4H-silicon carbide, $\mathrm{W_{Si}}$, 4H polytype, charge +1, spin 1/2, on the quasi-cubic site of Si, about Cs symmetry, nucleus: C with 3 Si at 1.89 to 1.91 Å and 1 W at 2.01 Å, 2.01 Å from the atom with the most spin by HSE06 => smallest-magnitude principal component of the carbon-13 HFC tensor -12.7 MHz, middle principal component of the carbon-13 HFC tensor (ordered by magnitude) -16.8 MHz, largest-magnitude principal value of the ¹³C hyperfine tensor -19.5 MHz, core-polarization contribution to the ¹³C isotropic hyperfine coupling constant 0.96 MHz
carbon (#227), $\mathrm{Cl_{C}}$, charge 0, spin 3/2, about C2v symmetry, nucleus: C with 3 C at 1.47 to 1.51 Å and 1 Cl at 1.73 Å, 3.03 Å from the atom with the most spin, mean of 2 alike by HSE06 (remark: the ground state is unsure) => smallest-magnitude principal component of the carbon-13 HFC tensor 34.5 MHz, middle principal component of the carbon-13 HFC tensor (ordered by magnitude) 35.4 MHz, largest-magnitude principal value of the ¹³C hyperfine tensor 69.8 MHz, core-polarization contribution to the ¹³C isotropic hyperfine coupling constant -13.0 MHz
zinc blende SiGe (#216), ($\mathrm{C_{Si}}$ + $\mathrm{H_{i}}$) complex, an ordered alloy, charge 0, spin 1/2, about C3v symmetry, nucleus: C with 1 H at 1.11 Å and 3 Ge at 2.05 Å, part of the defect, 3.27 Å from the atom with the most spin by HSE06 => smallest-magnitude principal component of the carbon-13 HFC tensor 93.5 MHz, middle principal component of the carbon-13 HFC tensor (ordered by magnitude) 93.5 MHz, largest-magnitude principal value of the ¹³C hyperfine tensor 112 MHz, core-polarization contribution to the ¹³C isotropic hyperfine coupling constant -5.14 MHz
monoclinic zirconium dioxide, ($\mathrm{C_{O}}$ + $\mathrm{Va_{O}}$) complex, charge +1, spin 1/2, on the O site with 4 Zr at a mean 2.21 Å and the O site with 3 Zr at a mean 2.09 Å, about C1 symmetry, nucleus: C with 4 Zr at 2.14 to 2.39 Å, part of the defect and with the most spin by HSE06 (remark: this charge is never the stable one) => smallest-magnitude principal component of the carbon-13 HFC tensor -28.6 MHz, middle principal component of the carbon-13 HFC tensor (ordered by magnitude) -30.3 MHz, largest-magnitude principal value of the ¹³C hyperfine tensor 143 MHz, core-polarization contribution to the ¹³C isotropic hyperfine coupling constant -68.2 MHz
β-Si3N4 (P63/m), C on Si's site next to C on Si's site, charge -1, spin 1/2, about C1 symmetry, nucleus: C with 3 N at 1.29 to 1.47 Å, part of the defect, 3.67 Å from the atom with the most spin by HSE06 (remark: this charge is never the stable one) => smallest-magnitude principal component of the carbon-13 HFC tensor 0.21 MHz, middle principal component of the carbon-13 HFC tensor (ordered by magnitude) 1.21 MHz, largest-magnitude principal value of the ¹³C hyperfine tensor 10.5 MHz, core-polarization contribution to the ¹³C isotropic hyperfine coupling constant -4.14 MHz
alpha-quartz silicon dioxide, ($\mathrm{C_{O}}$ + $\mathrm{Ga_{Si}}$) complex, charge 0, spin 1/2, about C1 symmetry, nucleus: C with 1 O at 1.38 Å, 1 Si at 1.83 Å and 1 Ga at 1.89 Å, part of the defect and with the most spin by HSE06 => smallest-magnitude principal component of the carbon-13 HFC tensor 21.0 MHz, middle principal component of the carbon-13 HFC tensor (ordered by magnitude) 26.8 MHz, largest-magnitude principal value of the ¹³C hyperfine tensor 239 MHz, core-polarization contribution to the ¹³C isotropic hyperfine coupling constant -83.6 MHz
diamond cubic Si (Fd-3m), As on Si's site next to interstitial C, charge 0, spin 1/2, about Cs symmetry, nucleus: C with 2 Si at 1.85 to 1.86 Å and 1 As at 1.90 Å, part of the defect and with the most spin by HSE06 (remark: sensitive to the k-mesh) => smallest-magnitude principal component of the carbon-13 HFC tensor 18.3 MHz, middle principal component of the carbon-13 HFC tensor (ordered by magnitude) 19.6 MHz, largest-magnitude principal value of the ¹³C hyperfine tensor 184 MHz, core-polarization contribution to the ¹³C isotropic hyperfine coupling constant -65.7 MHz